First-principles data

Au₃NaS₂ [#12], under an applied pressure of 1.5 GPa by r²SCAN -> longest center-to-vertex distance in the S coordination polyhedron 2.346 Å, relative change in volume ΔV/V_0 -5.625 %
W3MoS6Se2 [Imm2] by PBE+D3(BJ) -> longest center-to-vertex distance in the S coordination polyhedron 2.412 Å
ordered PbS₀.₅Te₀.₅ [#12], under uniaxial strain of +1.5% in the [001] direction by PBEsol -> longest center-to-vertex distance in the S coordination polyhedron 3.107 Å, ⟨ε_⊥⟩ -0.478 %
ZrHfS₂TeSe [#6], biaxial ε_∥ = -3.6%, (001) plane by PBE+D3(BJ) -> longest center-to-vertex distance in the S coordination polyhedron 2.549 Å, strain perpendicular to the (001) plane 1.638 %
MoW₂S₉ [#65], under an applied pressure of 1.5 GPa by PBE -> longest center-to-vertex distance in the S coordination polyhedron 2.350 Å, relative change in volume ΔV/V_0 -2.078 %
SnAg₂BaS₄ [#23], biaxial ε_∥ = +1%, (001) plane by r²SCAN -> longest center-to-vertex distance in the S coordination polyhedron 2.468 Å
LiNa₂S₃ [#38] by PBE -> longest center-to-vertex distance in the S coordination polyhedron 2.176 Å
FeAsS [#14], biaxial ε_∥ = -4.5%, (100) plane by PBE (remark: doubtful) -> longest center-to-vertex distance in the S coordination polyhedron 2.336 Å, strain perpendicular to the (100) plane 1.739 %
ordered TaS₀.₇₅Se₁.₂₅ [#6], biaxial ε_∥ = +1%, (001) plane by PBE+D3(BJ) -> longest center-to-vertex distance in the S coordination polyhedron 2.491 Å, strain perpendicular to the (001) plane -0.329 %
Ti₃SeS₂ [#8], under uniaxial strain of +1.6% in the [100] direction by PBEsol -> longest center-to-vertex distance in the S coordination polyhedron 2.542 Å, ⟨ε_⊥⟩ -0.300 %
W₃TaS₈ [#25], biaxial ε_∥ = -1%, (010) plane by r2SCAN+D3(BJ) -> longest center-to-vertex distance in the S coordination polyhedron 2.441 Å, strain perpendicular to the (010) plane 0.306 %
GaInS₃ [#8], biaxial ε_∥ = +0.75%, (010) plane by LDA -> longest center-to-vertex distance in the S coordination polyhedron 2.673 Å, strain perpendicular to the (010) plane -0.446 %